Computed values

At the r2SCAN meta-GGA level, ordered TiNiIrGa$_{0.5}$Al$_{0.5}$ (P$\bar{4}$m2) shows an average interband dielectric loss factor ε″ over the 800–2500 nm band of 29.